Computed values

Pt 3-mer on Si(111) with a complete CH$_3$ termination of one CH$_3$ on every top Si atom, most stable horizontal arrangement by r2SCAN+rVV10 (remark: may include a change of the surface itself; a lower flat form between the capping groups may have been missed) → shortest Pt-Pt distance within the cluster 2.45 Å, shortest distance to a surface H atom 2.73 Å, net Bader charge on the cluster -0.05 e, net Hirshfeld spin moment on the cluster 0.3 μB, adhesion energy against the free cluster frozen in this shape (positive if bound) 0.57 eV
Pt_3 on clean TiN(100), most stable horizontal arrangement by r2SCAN+rVV10 → shortest Pt-Pt distance within the cluster 2.56 Å, shortest distance to a surface Ti atom 2.59 Å, net Bader charge on the cluster -1.74 e, net Hirshfeld spin moment on the cluster 0.0 μB, adhesion energy against the free cluster frozen in this shape (positive if bound) 8.99 eV
Pt_3 cluster adsorbed on Ir(111), most stable isomer not lying flat on the surface by r2SCAN+rVV10 → shortest Pt-Pt distance within the cluster 2.45 Å, shortest distance to a surface Ir atom 2.49 Å, net Bader charge on the cluster -0.31 e, net Hirshfeld spin moment on the cluster 0.0 μB, adhesion energy against the free cluster frozen in this shape (positive if bound) 8.75 eV